We ran HSE06 on silicon replacing hafnium neighboring a fluorine interstitial in monoclinic HfO2 (remark: Si_Hf–F_i(+2) can rearrange into a lower defect; Si_Hf–F_i can rearrange into a lower defect; the host may rearrange around Si_Hf–F_i(+2)) and found that its metastable E(+1/+2) - E_VBM is 0.49 eV and its metastable E_CBM - E(+1/+2) is 5.20 eV.